First-principles data

1. (2×2)-O/Ru(0001) (0.25 ML, hcp hollow), surface O atom (bonded to 3 Ru, and to B of the adsorbate; 0.1 Å above the adsorbate-free surface's top heavy atom) beside intact adsorbed BMe3, surface concentration Γ = 0.99 nm⁻²: RPBE ΔSCF on r²SCAN+rVV10 geometries (remark: its lab check passed, but had no case like this) oxygen 1s electron binding energy below the Fermi level after calibration against a single experimental peak 530.70 eV
2. α-cristobalite SiO2(101) with 4.9 single silanols per nm², O atom (in Cl3HMoO; bonded to H and Mo; accepting an H bond from O, donating an H bond to O) of the adsorbed product of the step O-MoCl4* + H2O → O-MoCl3(OH)* + HCl (earlier: MoCl5 binds at O-H and loses Cl as HCl), coverage 0.61 per nm²: HSE06 ΔSCF on r²SCAN+rVV10 geometries (remark: its lab check passed, but had no case like this; the product may have lower forms) EB(O 1s) (adsorbate-free surface E_vac = 0, calibrated to one experimental line) 537.82 eV, binding energy offset of the oxygen 1s photoemission peak from the substrate's own peak -0.13 eV
3. surface-hydroxylated m-HfO2(-111) (2.3 OH_t and 2.3 OH_br per nm²), surface O atom (bonded to 3 Hf, and to Mo of the adsorbate; 1.2 Å below the adsorbate-free surface's top heavy atom) beside the adsorbed product of the step O-MoF5* + H2O → O-MoF4(OH)* + HF (earlier: MoF6 binds at O-H and loses F as HF), surface concentration Γ = 0.76 nm⁻²: HSE06 ΔSCF on r²SCAN+rVV10 geometries (remark: its lab check passed, but had no case like this; the product may have lower forms) EB(O 1s) (adsorbate-free surface E_vac = 0, calibrated to one experimental line) 536.09 eV, binding energy offset of the oxygen 1s photoemission peak from the substrate's own peak 0.89 eV
4. (0001)-oriented wurtzite-phase ZnO, surface-hydroxylated to 5.6 bridging OH groups/nm², surface O atom (bonded to 2 Zn, and to Ga of the adsorbate; 0.2 Å above the adsorbate-free surface's top heavy atom) beside the adsorbed product of the step O-GaEt2* + H2O → O-GaEt(OH)* + C2H6 (earlier: GaEt3 binds at O-H and loses Et as C2H6), surface concentration Γ = 0.92 nm⁻²: PBEsol ΔSCF on r²SCAN+rVV10 geometries (remark: its lab check passed, but had no case like this; the slab has an unscreened polarization field; the slab's own field lowers the top's lines by roughly 0.2 eV against the substrate's; the product may have lower forms) EB(O 1s) (adsorbate-free surface E_vac = 0, calibrated to one experimental line) 532.79 eV, binding energy offset of the oxygen 1s photoemission peak from the substrate's own peak -0.74 eV
5. clean RuAl(110) surface, O atom (bonded to C, and to Al of the surface; accepting an H bond from O) of intact adsorbed acetylacetone (enol), surface concentration Γ = 1.00 nm⁻²: RPBE ΔSCF on r²SCAN+rVV10 geometries (remark: its lab check passed, but had no case like this) oxygen 1s electron binding energy below the Fermi level after calibration against a single experimental peak 530.92 eV
6. amorphous Al2O3 with 7.2 OH per nm², surface O atom (bonded to H, and to C of the adsorbate; donating an H bond to O; 1.1 Å below the adsorbate-free surface's top heavy atom) beside reacted C2H2 (turned into C2H3O (with OH from the slab, on Al)), coverage 0.90 per nm²: r²SCAN ΔSCF on r²SCAN+rVV10 geometries (remark: one small patch, and a learned potential made the glass; the surface is metastable, as it has a lower form; other products may be lower) EB(O 1s) (adsorbate-free surface E_vac = 0, calibrated to one experimental line) 537.88 eV, binding energy offset of the oxygen 1s photoemission peak from the substrate's own peak 1.85 eV, initial-state contribution to the substrate-referenced oxygen 1s binding-energy shift 1.35 eV, final-state term of ΔEB(O 1s) relative to the substrate peak 0.50 eV
7. clean MgO(100) surface, surface O atom (bonded to 5 Mg; 2.1 Å below the adsorbate-free surface's top heavy atom) beside reacted F2 (split into 2 × F (on Mg)), surface concentration Γ = 0.71 nm⁻²: r²SCAN ΔSCF on r²SCAN+rVV10 geometries (remark: its lab check passed, but had no case like this; other products may be lower) EB(O 1s) (adsorbate-free surface E_vac = 0, calibrated to one experimental line) 533.51 eV, binding energy offset of the oxygen 1s photoemission peak from the substrate's own peak -0.36 eV, initial-state contribution to the substrate-referenced oxygen 1s binding-energy shift -0.30 eV, final-state term of ΔEB(O 1s) relative to the substrate peak -0.06 eV
8. pristine Rh(111), O atom (in MoO2; bonded to Mo) of the adsorbed product of the step MoO2Cl* → MoO2* + Cl* (earlier: MoO2Cl2 dissociates at its bond to Cl), surface concentration Γ = 1.01 nm⁻²: r²SCAN ΔSCF on r²SCAN+rVV10 geometries (remark: its lab check passed, but had no case like this; the product may have lower forms) oxygen 1s electron binding energy below the Fermi level after calibration against a single experimental peak 528.96 eV
9. bare a-InGaZnO4, surface O atom (bonded to Ga and In, and to Si of the adsorbate; 0.1 Å below the adsorbate-free surface's top heavy atom) beside intact adsorbed trisilylamine, surface concentration Γ = 0.86 nm⁻²: PBEsol ΔSCF on r²SCAN+rVV10 geometries (remark: its lab check passed, but had no case like this; one small patch, and a learned potential made the glass; at best metastable, as a reacted form is lower) EB(O 1s) (adsorbate-free surface E_vac = 0, calibrated to one experimental line) 536.94 eV, binding energy offset of the oxygen 1s photoemission peak from the substrate's own peak 0.85 eV
10. bare Mo(110), O atom (bonded to C, and to 2 Mo of the surface) of intact adsorbed butanal, coverage 0.89 per nm²: PBEsol ΔSCF on r²SCAN+rVV10 geometries (remark: its lab check passed, but had no case like this) oxygen 1s electron binding energy below the Fermi level after calibration against a single experimental peak 531.42 eV
11. monoclinic HfO2(010) between TiN(001) electrodes with 7.5 more O per nm², O atom (bonded to 3 Hf at 2.00 to 2.12 Å; 4.4 Å into the monoclinic HfO2(010) from the electrode's outer plane) in a stack: r²SCAN ΔSCF (remark: atoms' shifts narrowly missed their lab check; one small model of the interface; the oxide's binding energies are probably too high) O 1s CEBE (zero at EF, scale calibrated to one measured line) 530.36 eV
12. Ir(111), with a quarter layer of O in fcc hollows (2×2), O atom (in C6H15O3Si; bonded to C and Si, and to Ir of the surface) of reacted Si(OEt)4 (split into C6H15O3Si (on Ir and O) and C2H5O (on Ir)), coverage 0.98 per nm²: r²SCAN ΔSCF on r²SCAN+rVV10 geometries (remark: its lab check passed, but had no case like this; other products may be lower) oxygen 1s electron binding energy below the Fermi level after calibration against a single experimental peak 531.84 eV